DFT results

Task: estimate the DFT (PBEsol) result for Eu6ZnIn (space group P-6m2).
Answer: ΔEf -0.19 eV atom⁻¹

Task: estimate the DFT-LDA result for NbMoSSe₃ (space group #156) (+2% [1-100] uniaxial strain).
Answer: calculated VBM–CBM gap 0.00 eV

Task: estimate the DFT (PBEsol) result for ZrNbN₂ (space group #123).
Answer: ΔEf -1.57 eV atom⁻¹

Q: What does DFT (PBE) give for TlAu3S2 (space group C2/m)?
A: The volumetric mass density is 8.752 g/cm³, the average nearest-neighbour interatomic distance is 2.481 Å, the a-axis length is 18.19 Å, the b is 4.498 Å, the lattice parameter c is 8.340 Å and the interaxial angle β in the conventional cell is 107.1 °.